First-principles data

With DFT-PBE, we obtain for ordered NbAs0.25P0.75 [C2] (remark: doubtful) a mean density of states in a window of roughly ±0.2 eV centred on E_F of 0.117 states/eV per atom.

With DFT (LDA), we obtain for IrCo2RuSi4 [Pm] a mean density of states in a window of roughly ±0.2 eV centred on E_F of 0.373 states/eV per atom.